1. thermal ALD of Rh on Rh(111) from [RhCl(PF3)2]2, then chd, doses: 10 Pa for 2 s then 100 Pa for 10 s, with 5 s purges, chd: 1,3-cyclohexadiene: a mean-field microkinetic model on RPBE//rev-vdW-DF2 (worse than guessing on published processes) (remark: this model missed its lab check; unlimited, CVD-like growth from an endless supply of gas) net Rh growth per cycle (300 °C) 0.74 atoms/nm², net Rh growth per cycle (400 °C) 15 atoms/nm²